{"formula": "the gas-phase reaction Ru(EtCp)(dmpd) + SiH(NH2)3 → RuH(dmpd) + Si(NH2)3(cyclo[C(CH2CH3)CHCHCHCH])", "case": "second reactant: a molecular model of a hydride on nitride; surface modeled: silicon nitride; dmpd: 2,4-dimethylpentadienyl", "xc": "ωB97M-V//ωB97X-D3(BJ)", "remark": "not checked against measurements", "ΔH_rxn at 298 K [kJ/mol]": 297.2, "reaction Gibbs energy ΔrG at 100 °C and 1 bar [kJ/mol]": 285.0, "reaction Gibbs energy ΔrG at 200 °C and 1 bar [kJ/mol]": 281.9, "reaction Gibbs energy ΔrG at 300 °C and 1 bar [kJ/mol]": 278.7, "reaction Gibbs energy ΔrG at 400 °C and 1 bar [kJ/mol]": 275.4}
{"formula": "N2 on Si(111) whose top Si atoms each carry one H", "case": "coverage 0.87 per nm², intact", "xc": "ωB97M-V//r²SCAN+rVV10", "remark": "not checked against measurements", "adsorption energy (negative if bound) [eV]": -0.07}
{"formula": "amorphous InGaZnO4 quenched at 3 K/ps", "case": "Zn atom (bonded to 4 O; 2.56 Å from the defect) at an O vacancy holding two H (charge +2; as one H on metal and a hydroxyl; the missing O was bonded to 2 In, 1 Ga and 1 Zn; nearest metals Ga at 1.9 Å, Zn at 2.1 Å, In at 2.3 Å, In at 2.5 Å and Zn at 3.3 Å)", "xc": "LAK on r²SCAN geometries", "remark": "such values missed their lab check; a learned potential made the glass", "⁶⁷Zn quadrupole coupling constant (C_Q) [MHz]": 9.6}
{"formula": "a rearranged form of amorphous Si3N4 with NH2 and NH, after adsorbing 6.9 HF per nm²", "case": "1.16 nm² cell", "xc": "r²SCAN+rVV10", "remark": "a rebuilt layer, which a real surface needn't reach; from a provisional projection; one patch of a glass that a learned potential made", "mean pre-modification ICOHP of the unbroken back bonds to N for a lifted surface Si atom that binds 2 added F [eV]": -7.85, "ICOHP_avg of retained Si–N back bonds following the modification step (lifted surface Si coordinated by 2 introduced F) [eV]": -8.26}
{"formula": "Sr-site-substituted SrTiO3 in the perovskite structure (4 Ba per 8 f.u.)", "case": "one quasi-random cell, (001) film at -1% biaxial strain, space group P42mc, pseudocubic axes a ≤ b", "xc": "PBEsol", "remark": "not checked against measurements; for one orientation of the dopants", "lattice parameter a [Å]": 3.902, "cell parameter along the b axis [Å]": 3.902, "cell parameter along the c axis [Å]": 4.000, "volume per formula unit [Å³]": 60.89, "avg. ∠M–X–M (X = anion linking MX₆ octahedra) [°]": 173.7}
{"formula": "gas-phase ion-pair formation e⁻ + BMe2(OH) → BMe2⁺ + OH⁻ + e⁻", "xc": "ωB97M-V//ωB97X-D3(BJ)", "remark": "not checked against measurements", "thermochemical threshold Eth(0 K) [eV]": 10.59}
{"formula": "alpha-quartz SiO2", "sg": "P3221", "case": "Cu–B complex (Cu_i–B_Si), charge -1, spin 1/2, about C2 symmetry, nucleus: O with 2 Si at 1.60 to 1.71 Å, 2.57 Å from the atom with the most spin, mean of 2 alike", "xc": "r²SCAN on HSE06 geometries", "remark": "this charge is never the stable one", "¹⁷O nuclear quadrupole coupling e²Qq/h [MHz]": -4.31, "net spin within the atom's Voronoi cell [electrons]": 0.154}
{"formula": "the reaction CC(O)CC(C)O* → CC(C)O* + CCO* on Mo(321)", "xc": "r²SCAN+rVV10//rev-vdW-DF2", "remark": "the same calculation in rev-vdW-DF2 missed its lab check", "energy barrier for the surface reaction from the adsorbed initial state [eV]": 1.20}